Q: What does MACE-MPA-0 (machine-learned potential) give for a sheet of Hf3Se5S (remark: doubtful: the cell and its end members may not have kept one structure)?
A: The mixing enthalpy ΔH<sub>mix</sub> with respect to HfS<sub>2</sub> and HfSe<sub>2</sub> in the same 2D structure is -1.894 meV atom⁻¹.